Computed values

[r2SCAN] zinc-blende AlAs(110) (F4̄3m), 8.1 Å film (remark: doubtful: it includes the strain energy of another functional's geometry): surface formation energy = 0.85 J/m²
[PET-OMat-S (machine-learned potential)] PtRuMn₂P₂(100) (Pmn2₁), 5.4 Å film: surface formation energy = 1.50 J/m²
[MACE-MPA-0 (machine-learned potential)] Pt₄Ir(001) (I4/m), 7.9 Å film: surface formation energy = 2.07 J/m²
[EAM (force field)] Co2Al (P-3m1), (11-20) surface, 7.9 Å film: surface formation energy = 1.49 J/m²
[PET-OMat-S (machine-learned potential)] TaScC₂(112̄0) (R3̄m), 9.6 Å film: surface formation energy = 2.86 J/m²
[PBEsol] TiZrN₂(112̄0) (R3̄m), 7.8 Å film: surface formation energy = 2.88 J/m²
[CHGNet 0.3.0+D3(BJ) (machine-learned potential)] MgZnTe2 (R3m), (11-20) surface, 6.6 Å film: surface formation energy = 0.34 J/m²
[r2SCAN] AlCuNi(010) (Cm), 8.2 Å film (remark: doubtful: it includes the strain energy of another functional's geometry): surface formation energy = 1.89 J/m²
[PBE] rock-salt TiN(001) (Fm3̄m), 16.8 Å film (remark: doubtful: it includes the strain energy of another functional's geometry): surface formation energy = 1.12 J/m²
[PBE] NbBiO₄(010) (P2/c), 17.2 Å film: surface formation energy = 0.38 J/m²
[PBEsol] Al₃GaSb₄(112̄0) (R3m), 4.4 Å film: surface formation energy = 0.52 J/m²
[revPBE+D3(BJ)] InN (F-43m), (110) surface, 8.8 Å film (remark: doubtful: it includes the strain energy of another functional's geometry): surface formation energy = 1.72 J/m²
[SevenNet-0+D3(BJ) (machine-learned potential)] GaInO₃(0001) (R3̄), 18.8 Å film: surface formation energy = 1.33 J/m²
[LDA] half-Heusler MnNiSb(110), 4.1 Å film (remark: doubtful: it includes the strain energy of another functional's geometry): surface formation energy = 1.72 J/m²
[PBE] Pd₂GeSi(100) (Pmma), 9.8 Å film: surface formation energy = 0.61 J/m²
[PET-OMat-S (machine-learned potential)] ZnMnTe₂(112̄0) (R3m), 4.3 Å film (remark: not the ground state): surface formation energy = 0.24 J/m²
[LDA] wurtzite CdO(101̄0), 15.7 Å film (remark: doubtful: it includes the strain energy of another functional's geometry): surface formation energy = 0.92 J/m²; vs lab value: CdO (Fm-3m): mean surface energy 0.5 J/m² (rough surface enthalpy from heat of dissolution of powder, heat of solution calorimetry)
[PET-OMAD-S (machine-learned potential)] cubic SbNa3 (Fm-3m), (110) surface, 10.7 Å film: surface formation energy = 0.37 J/m²
[PBE] SiO₂(010) (Pna2₁), 14.3 Å film: surface formation energy = 1.87 J/m²; vs lab value: SiO2 (amorphous): mean surface energy 0.259 J/m² (296 K, surface in air, HF solution calorimetry)
[PBE] Al₃NiPtCo(110) (C2/m), 9.7 Å film: surface formation energy = 1.56 J/m²
[PBE] SnAg₃(100) (Pmmn), 7.2 Å film (remark: doubtful: it includes the strain energy of another functional's geometry): surface formation energy = 0.51 J/m²
[PBEsol] NbTiO₄(100) (I4̄m2), 7.8 Å film: surface formation energy = 0.67 J/m²
[rev-vdW-DF2] GaInS₂(100) (Pmn2₁), 7.5 Å film (remark: doubtful: it includes the strain energy of another functional's geometry): surface formation energy = 0.65 J/m²
[PBE] Ga₃AlAs₂Bi₂(010) (Cm), 4.3 Å film: surface formation energy = 0.32 J/m²